DFT results

Compound, Symmetry, Case, Method, Remark, Overall reaction energy per atom removed [eV]
GaF3 (bulk), R-3c, etch reaction GaF3(s) + NH3(g) → GaF2(NH2)(g) + HF(g), HSE06-D3(BJ)//r2SCAN+rVV10, only r2SCAN+rVV10 has a lab check's verdict, 2.73